{"formula": "amorphous SiO2 surface bearing 4.1 OH groups per nm²", "case": "reaction [C2HN3]H* + RuO4 → [C2HN3]ORuO2(OH)* at a full inhibitor layer of 1,2,4-triazole (bound by triazole + OH* → C2H2N3* + H2O; 3.4 per nm²), 1.45 nm² supercell", "xc": "HSE06-D3(BJ)//r2SCAN+rVV10", "remark": "not checked against measurements; one patch of a glass that a learned potential made; the slab has a lower form", "transition-state energy (relative to the separated reactants) [eV]": 0.64, "activation barrier (from the adsorbed state) [eV]": 1.15, "reaction energy (from the separated reactants to the adsorbed products) [eV]": -2.39}